## adsorbate-free Si(100) with buckled Si-Si dimers in a p(2×2) arrangement, surface Si atom (bonded to 3 Si, and to C of the adsorbate; 0.3 Å below the adsorbate-free surface's top heavy atom) beside intact adsorbed acetylacetone (enol), adsorbed at a surface density of 0.85 × 10¹⁴ per cm²
r²SCAN+rVV10 results
remark: at best metastable, as a reacted form is lower
d_min(Si–Si): 2.34 Å
longest Si–Si bond length: 2.37 Å
bond length between surface Si and adsorbate C: 1.95 Å